DFT results

* SnPbSi2 (P3m1): WC mixing enthalpy with respect to P3m1 SnSi<sub>3</sub> and P3m1 SnPb<sub>3</sub> 131.3 meV atom⁻¹